Calculated properties

At the r2SCAN level, ordered Pb3CdTe0.5S0.5Se3 (space group I4mm, No. 107) shows a V/N of 28.4 Å³ per atom.